Calculated properties

r²SCAN+rVV10 gives the reaction Ge2H6(g) + H* → GeH3* + GeH4(g) (exchange with a surface group; the molecule's Ge atom gives one of its own H atoms to the leaving group, and takes the surface's) at a surface Si atom on H-terminated Si(001)-(2×1) under +3.0% in-plane strain (periodic surface cell, 2.51 nm²) (remark: not checked against measurements) an activation barrier from the adsorbed state of 1.64 eV, a saddle-point energy relative to the separated reactants of 1.26 eV, a reverse reaction barrier relative to the adsorbed product state of 1.57 eV and a maximum uphill energy along the full pathway through desorption, from any state to any later one of 1.64 eV.

RPBE//r²SCAN+rVV10 predicts that the reaction Mo(NtBu)2(NMe2)2 → Mo(NtBu)(NMe2)2* + NtBu* (Mo(NtBu)2(NMe2)2 = bis(tert-butylimido)bis(dimethylamido)molybdenum) on clean Mo(110) (simulation cell cross-section 1.54 nm²) (remark: r2SCAN+rVV10 missed its lab check on barriers) has an Ea from the adsorbed state of 0.22 eV and an ETS − E(separated reactants) of -0.18 eV.

r²SCAN+rVV10 predicts that the reaction PH3(g) → PH2* + H* (dissociative adsorption) at the two atoms of one dimer (bare Si and bare Si) on adsorbate-free Si(001)-(2×1) with one C atom immediately below the reaction site (periodic surface cell, 2.36 nm²) (remark: this method missed its lab check on barriers; the adsorbed state is at another site) has an activation barrier from the adsorbed state of 0.69 eV.

rev-vdW-DF2//r²SCAN+rVV10 gives the reaction O-H* + Hf(MeCp)2Me2 → O-Hf(MeCp)2Me* + CH4 (Hf(MeCp)2Me2 = dimethylbis(methylcyclopentadienyl)hafnium) on a-HfO2 with a surface OH coverage of 6.7 per nm² (simulation cell cross-section 1.19 nm²) (remark: r2SCAN+rVV10 missed its lab check on barriers; a higher saddle may lie on the way; an approximate top, which may be no true saddle; crowded by its periodic images; one patch of a glass that a learned potential made) an Ea from the adsorbed state of 0.87 eV.

HSE06-D3(BJ)//r²SCAN+rVV10 predicts that the reaction O-H* + B2H6 → O-B2H5* + H2 (first ligand exchange) on α-cristobalite SiO2(101) surface with a single-silanol density of 4.9 nm⁻² (periodic surface cell, 1.63 nm²) (remark: r2SCAN+rVV10 missed its lab check on barriers; a lower path may exist; other bonds change too) has an activation barrier from the adsorbed state of 0.96 eV, a saddle-point energy relative to the separated reactants of 0.64 eV, a reverse reaction barrier relative to the adsorbed product state of 0.62 eV and a maximum uphill energy along the full pathway through desorption, from any state to any later one of 0.96 eV.

HSE06-D3(BJ)//r²SCAN+rVV10 predicts that the reaction N-H* + SiMe3(NHSiMe3) → N-SiMe3* + SiMe3(NH2) (SiMe3(NHSiMe3) = hexamethyldisilazane) on a-Si3N4 surface bearing 4.3 NH2 groups and 4.3 NH groups per nm² (simulation cell cross-section 1.16 nm²) (remark: r2SCAN+rVV10 missed its lab check on barriers; its edge-sharing tetrahedra may be unusually reactive; one patch of a glass that a learned potential made; the slab has a lower form) has an Ea from the adsorbed state of 1.73 eV and an ETS − E(separated reactants) of 0.76 eV.

r²SCAN+rVV10 gives the etch step HBr(g) → Br (on 3 In) + H (on 1 O) (HBr splitting its H-Br bond, starting over In and O) on fluorinated (111) surface of bixbyite In2O3 bearing 3.4 bridging fluorine atoms per square nanometer (supercell cross-section 1.78 nm²) (remark: not checked against measurements; no saddle was found) an activation energy Ea referenced to the path's starting point of 0.00 eV.

r²SCAN+rVV10 gives the reaction W(CO)6 → W(CO)5* + CO* on pristine TiN(100) (simulation cell cross-section 1.16 nm²) (remark: this method missed its lab check on barriers) an Ea from the adsorbed state of 0.56 eV and an ETS − E(separated reactants) of -1.14 eV.

r²SCAN on r²SCAN+rVV10 geometries gives the reaction B-N + H2O → B-OH + H-N of one molecule with one B-N bond in amorphous Si28B24N54C8H10 cell representing SiBCN with 8 at.% H (for the bond that gave the lowest TS in the search) (remark: barely checked against measurements; the glass is a bond-switching model; this glass's gap and easiest reactions may be those of defects; probably about 0.2 eV too low, to judge by coupled cluster on molecules; the attacked bond doesn't fully break; includes the molecule's move from another atom, where it may react more easily) an activation energy Ea from the lowest-energy pre-reaction state at the bond of 0.81 eV.

RPBE//r²SCAN+rVV10 predicts that the reaction MoF6 → MoF5* + F* (dissociative adsorption) on uncovered (0001) face of alpha-phase Al2O3 (periodic surface cell, 1.37 nm²) (remark: r2SCAN+rVV10 missed its lab check on barriers; a barrierless path may exist; a lower path may exist; the path was followed in a higher electronic state; the saddle covers only part of the step; the saddle may be that of another motion; the surface has already gained unpaired spins) has an activation barrier from the adsorbed state of 0.93 eV.

HSE06-D3(BJ)//r²SCAN+rVV10 predicts that the ligand transfer F* + SiHCl(CH3)2 → Cl* + SiHF(CH3)2, which hands Cl to a top Al atom (originally bonded to 6 F) on six-coordinate site of α-AlF3(01-12) (1.92 nm^2 surface supercell) (remark: r2SCAN+rVV10 missed its lab check on barriers; a lower path may exist; the barrier may be largely the molecule's release from another site; the saddle may be that of another motion) has an intrinsic activation energy (relative to the adsorbed reactant) of 1.21 eV, a transition-state energy vs. reactants at infinite separation of 0.16 eV, an activation energy of the reverse reaction, measured from the adsorbed products of 1.68 eV and an effective activation energy Ea,eff (largest uphill climb from any state to a later one, desorption included) of 1.46 eV.

rev-vdW-DF2//r²SCAN+rVV10 predicts that the reaction O-H* + RuO4 → O* and (RuO4·H)* on amorphous WO3 with 4.1 OH/nm² (model of the native oxide on W) (simulation cell cross-section 1.46 nm²) (remark: r2SCAN+rVV10 missed its lab check on barriers; one patch of a glass that a learned potential made) has an Ea from the adsorbed state of 1.19 eV and an ETS − E(separated reactants) of 0.70 eV.

HSE06-D3(BJ)//r²SCAN+rVV10 gives the reaction SiH4(g) → SiH3* + H* (dissociative adsorption; SiH3 goes to the Ga adatom and H to the N rest atom) at an adatom and the nearest rest atom (bare Ga and bare N) on clean GaN(000-1)-(2×2) with Ga adatoms (periodic surface cell, 1.05 nm²) (remark: r2SCAN+rVV10 missed its lab check on barriers; a lower path may exist) an activation barrier from the adsorbed state of 0.11 eV, a saddle-point energy relative to the separated reactants of -0.45 eV, an activation energy for the back reaction of 2.86 eV and an effective energy barrier (largest climb from any state to any later state on the path) of 0.11 eV.

optB88-vdW//r²SCAN+rVV10 gives the reaction HfCp2Me2 → C12H15Hf* + H* (by C-H scission; HfCp2Me2 = bis(cyclopentadienyl)dimethylhafnium) on clean Cu(111) (simulation cell cross-section 0.88 nm²) (remark: r2SCAN+rVV10 missed its lab check on barriers) an Ea from the adsorbed state of 1.38 eV and an ETS − E(separated reactants) of 0.52 eV.

r²SCAN+rVV10 gives the reaction SiHCl3 → SiHCl2* + Cl* on bare (100)-oriented Si0.5Ge0.5 surface reconstructed into a p(2×2) pattern of tilted dimers (simulation cell cross-section 1.22 nm²) (remark: this method missed its lab check on barriers; a lower path may exist; one random arrangement of the alloy) an Ea from the adsorbed state of 0.29 eV and an ETS − E(separated reactants) of -0.16 eV.

PBE0-D3(BJ) on r²SCAN+rVV10 geometries gives the reaction P=O + HF → P(F)-OH of one molecule with one P=O bond in phosphosilicate glass with one P to eight Si (modelled as Si32P4O74) (at the bond with the lowest transition state found) (remark: barely checked against measurements; the glass is a bond-switching model; probably about 0.2 eV too low, to judge by coupled cluster on molecules) an activation energy Ea from the lowest-energy pre-reaction state at the bond of 0.64 eV.

r²SCAN+rVV10 gives the reaction O-H* + SiMe3(NMe2) → O-SiMe3* + HNMe2 (SiMe3(NMe2) = (dimethylamino)trimethylsilane) on a-InGaZnO4 with a surface OH coverage of 6.9 per nm² (simulation cell cross-section 1.16 nm²) (remark: this method missed its lab check on barriers; one patch of a glass that a learned potential made; the slab has a lower form) an Ea from the adsorbed state of 0.54 eV and an ETS − E(separated reactants) of -0.48 eV.

optB88-vdW//r²SCAN+rVV10 gives the reaction C2H3O2* → CH3* + CO2 at a full inhibitor layer of acetic acid (bound by AcOH → C2H3O2* + ½ H2; 6.8 per nm²) on clean Co(0001) (simulation cell cross-section 1.47 nm²) (remark: r2SCAN+rVV10 missed its lab check on layers' densities and losses; other bonds change too) an activation energy barrier of 2.32 eV, a ΔEr (products adsorbed on the surface) of 1.62 eV, an energy change of reaction, with the gaseous product released from the surface of 1.40 eV and an energy required to desorb the gaseous product of -0.22 eV.

rev-vdW-DF2//r²SCAN+rVV10 gives the etch step HCl(g) → Cl (on 1 Si) + H (on 1 Co and 1 Si) (HCl breaking its H-Cl bond) on bare CoSi2(111), ending in a Si-Co-Si trilayer (1.10 nm² cell) (remark: not checked against measurements) an intrinsic activation energy (relative to the adsorbed reactant) of 0.25 eV, a transition-state energy vs. reactants at infinite separation of 0.04 eV and an energy barrier for the back reaction of 1.42 eV.

r²SCAN+rVV10 gives the etch step *AlCl + *Cl → AlCl2(g) (the Al is an adatom, and takes Cl from the terrace) on (110) NiAl with 1.1 Cl nm⁻² on its terrace (0.92 nm^2 surface supercell) (remark: not checked against measurements; a higher saddle may lie on the way) an activation energy Ea of 0.13 eV and an activation energy of the reverse reaction, measured from the adsorbed products of 0.47 eV.

r²SCAN+rVV10 predicts that the reaction MoO2Cl* + H2 → (MoO2Cl·H2)* (with its H-H bond parted) on hydroxylated monoclinic ZrO2(-111), with 4.5 bridging OH per nm², carrying the product of O-H* + MoO2Cl2 → O-MoO2Cl* + HCl (1.33 nm² cell) (remark: not checked against measurements; the precursor's own reaction is doubtful) has an Ea from the adsorbed state of 1.79 eV and an ETS − E(separated reactants) of 1.60 eV.

HSE06-D3(BJ)//r²SCAN+rVV10 gives the reaction Si2H6(g) + H* → SiH3* + SiH4(g) (exchange with a surface group; the molecule's Si atom gives one of its own H atoms to the leaving group, and takes the surface's) at a surface Si atom on H-covered Si(001)-(2×1) whose reaction site has one P atom directly underneath (periodic surface cell, 2.36 nm²) (remark: not checked against measurements; its electronic state is in doubt) an activation barrier from the adsorbed state of 1.91 eV, a saddle-point energy relative to the separated reactants of 1.40 eV, a reverse reaction barrier relative to the adsorbed product state of 2.01 eV and a maximum uphill energy along the full pathway through desorption, from any state to any later one of 1.91 eV.

ωB97M-V//r²SCAN+rVV10 gives the reaction Ru(CO)3(tmm·H)* + H2 → Ru(CO)2(tmm·H)(H2)* + CO on non-crystalline Ta2O5 with 4.7 OH groups per square nanometre and Ru(CO)3(tmm·H) grafted onto O by reaction of Ru(tmm)(CO)3 with a surface O-H group (simulation cell cross-section 1.27 nm²) (remark: not checked against measurements; a lower path may exist; one patch of a glass that a learned potential made; the slab has a lower form) an Ea from the adsorbed state of 1.36 eV and an ETS − E(separated reactants) of 0.98 eV.

r²SCAN+rVV10 predicts that the reaction Ge-S + H2O → Ge-OH + H-S of one molecule with one Ge-S bond in amorphous GeS2 network (for the bond that gave the lowest TS in the search) (remark: barely checked against measurements; a learned potential made the glass; probably about 0.2 eV too low, to judge by coupled cluster on molecules; the attacked bond doesn't fully break) has an activation energy Ea from the lowest-energy pre-reaction state at the bond of 1.15 eV.